Simulation summary

At the PBEsol level, NbLaBa₂O₆ [C2/m, No. 12] (+3% uniaxial strain along [010], other dimensions held) (remark: doubtful: two programs disagree under PBEsol) shows a strain energy of 7.821 meV/atom.
At the MACE-MPA-0 (machine-learned potential) level, HfSn2 [Cmcm] (+4.5% shear strain between [001] and [010]) shows a strain energy of 7.954 meV/atom and a τ_shear of 2.481 GPa.
According to PBEsol, AlInPAs [Pmm2, No. 25] (-1.5% uniaxial strain along [001]) has a strain energy of 1.007 meV/atom and an axial stress under uniaxial loading (tensile positive) of -0.873 GPa.
According to PET-OMat-S (machine-learned potential), AgLa₄S₇ [C2/m, No. 12] (-1.2% biaxial strain in the (010) plane) has a strain energy of 2.219 meV/atom and a mean in-plane normal stress in the tension-positive convention of -1.179 GPa.
According to r2SCAN, Cu₂Rh₅ [Immm, No. 71] (-2.4% uniaxial strain along [001]) has a strain energy of 7.265 meV/atom and an axial stress under uniaxial loading (tensile positive) of -7.479 GPa.
According to PBEsol, Ruddlesden–Popper V₂Sr₃O₇ [I4/mmm, No. 139] (+2.4% uniaxial strain along [100]) (remark: doubtful) has a strain energy of 5.049 meV/atom and an axial stress under uniaxial loading (tensile positive) of 5.317 GPa.
According to SevenNet-l3i5 (machine-learned potential), Al₅Ni₂RuCo₂ [P4mm, No. 99] (-4.5% uniaxial strain along [001], other dimensions held) has a strain energy of 20.23 meV/atom and an axial stress under uniaxial loading (tensile positive) of -12.38 GPa.
At the r2SCAN level, Zn₄Hg₄SeSTe₆ [P1, No. 1] (+1.2% biaxial strain in the (001) plane) shows a strain energy of 2.061 meV/atom and a mean in-plane normal stress in the tension-positive convention of 0.953 GPa.
At the PET-OMat-S (machine-learned potential) level, ZnTe (zinc telluride) [P6₃mc, No. 186] (+1% biaxial strain in the (0001) plane) shows a strain energy of 1.595 meV/atom and a mean in-plane normal stress in the tension-positive convention of 0.851 GPa.
At the MEAM (force field) level, Al₂Fe₃ [Fdd2, No. 43] (-2.4% biaxial strain in the (010) plane, other dimensions held) shows a strain energy of 15.07 meV/atom and a mean in-plane normal stress in the tension-positive convention of -8.457 GPa.
At the PET-OMAD-S (machine-learned potential) level, TiHf₃C₂S₂ [P3̄m1, No. 164] (+1.2% biaxial strain in the (0001) plane) shows a strain energy of 4.189 meV/atom and a mean in-plane normal stress in the tension-positive convention of 3.958 GPa.
According to PBEsol, ZnCu₂GeTe₄ [Ama2, No. 40] (-0.75% uniaxial strain along [010]) has a strain energy of 0.341 meV/atom and an axial stress under uniaxial loading (tensile positive) of -0.519 GPa.
According to rVV10, C₆H₈B₂O₄ [P1̄, No. 2] (+1.2% biaxial strain in the (010) plane) has a strain energy of 0.276 meV/atom and a mean in-plane normal stress in the tension-positive convention of 0.387 GPa.
At the r2SCAN+D3(BJ) level, C₆N₆O₃ [P2₁, No. 4] (+2.25% biaxial strain in the (001) plane) shows a strain energy of 0.525 meV/atom and a mean in-plane normal stress in the tension-positive convention of 0.194 GPa.
At the EAM (force field) level, sigma-Ta2Al [P42/mnm] (+2.4% biaxial strain in the (001) plane) shows a strain energy of 16.99 meV/atom and a mean in-plane normal stress in the tension-positive convention of 6.088 GPa.
At the r2SCAN level, Ga2Al4AsBi5 [P3m1] (+1% biaxial strain in the (11-20) plane) shows a strain energy of 1.555 meV/atom and a mean in-plane normal stress in the tension-positive convention of 0.915 GPa.
According to PET-OMat-S (machine-learned potential), Bi₂MgBa₂ [Cmc2₁, No. 36] (-0.8% uniaxial strain along [010]) has a strain energy of 0.242 meV/atom and an axial stress under uniaxial loading (tensile positive) of -0.234 GPa.
At the MACE-MPA-0 (machine-learned potential) level, K2AuCuSe2 [C2/m] (+1.5% biaxial strain in the (010) plane, other dimensions held) shows a strain energy of 2.173 meV/atom and a mean in-plane normal stress in the tension-positive convention of 0.682 GPa.
According to PET-MAD-S 1.6 (machine-learned potential), Rh₆TiHf [P4/mmm, No. 123] (+1.2% biaxial strain in the (001) plane) has a strain energy of 4.033 meV/atom and a mean in-plane normal stress in the tension-positive convention of 3.617 GPa.
At the PBEsol level, antiferrodistortive strontium titanium trioxide (+1.5% biaxial strain in the (110) plane, other dimensions held) shows a strain energy of 6.943 meV/atom and a mean in-plane normal stress in the tension-positive convention of 6.222 GPa.
According to PET-OMAD-S (machine-learned potential), Ge₅Si₁₀C [P3m1, No. 156] (-1% biaxial strain in the (0001) plane) has a strain energy of 2.465 meV/atom and a mean in-plane normal stress in the tension-positive convention of -2.022 GPa.
At the CHGNet 0.3.0 (machine-learned potential) level, HfZrTi2Cu4Si8 [I4mm] (+1.5% shear strain between [110] and [001]) shows a strain energy of -0.781 meV/atom and a τ_shear of -0.380 GPa.
According to PBEsol, InAl4N2P3 [R3m] (+2% biaxial strain in the (0001) plane, other dimensions held) has a strain energy of 9.523 meV/atom and a mean in-plane normal stress in the tension-positive convention of 4.335 GPa.
According to MACE-MPA-0 (machine-learned potential), Bi₂CaHg₂Na₂ [R3̄m, No. 166] (-1% biaxial strain in the (0001) plane) has a strain energy of 0.600 meV/atom and a mean in-plane normal stress in the tension-positive convention of -0.308 GPa.
According to SevenNet-l3i5 (machine-learned potential), Ta₂HgO₆ [P4₂/mnm, No. 136] (-3% biaxial strain in the (001) plane) has a strain energy of 16.83 meV/atom and a mean in-plane normal stress in the tension-positive convention of -6.833 GPa.
At the EAM (force field) level, Ag₃Ni₄Co [P4mm, No. 99] (+3% biaxial strain in the (100) plane, other dimensions held) shows a strain energy of 18.47 meV/atom and a mean in-plane normal stress in the tension-positive convention of 6.736 GPa.
According to ADP (force field), TaCu5 [P-62m] (+2% uniaxial strain along [0001]) (remark: doubtful: it relaxed to a cell whose proportions differ from the given one's by over 8%) has a strain energy of 2.186 meV/atom and an axial stress under uniaxial loading (tensile positive) of 2.403 GPa.
At the PET-OMAD-S (machine-learned potential) level, In₄Cu₄Se₇S [Imm2, No. 44] (-1.2% uniaxial strain along [010]) shows a strain energy of 0.687 meV/atom and an axial stress under uniaxial loading (tensile positive) of -0.763 GPa.
At the r2SCAN level, BaAl2O4 [P6322] (+2.4% biaxial strain in the (0001) plane) shows a strain energy of 9.352 meV/atom and a mean in-plane normal stress in the tension-positive convention of 4.351 GPa.
At the CHGNet 0.3.0 (machine-learned potential) level, In₃Rh₄Sc [Pmmm, No. 47] (-1.5% uniaxial strain along [010]) shows a strain energy of 0.639 meV/atom and an axial stress under uniaxial loading (tensile positive) of -0.734 GPa.
According to r2SCAN, CuNiO2 [I4122] (+3% biaxial strain in the (100) plane, other dimensions held) (remark: doubtful) has a strain energy of 25.21 meV/atom.
At the r2SCAN level, GaIn₅As₂Sb₄ [Pm, No. 6] (-0.5% uniaxial strain along [010]) shows a strain energy of 0.130 meV/atom and an axial stress under uniaxial loading (tensile positive) of -0.356 GPa.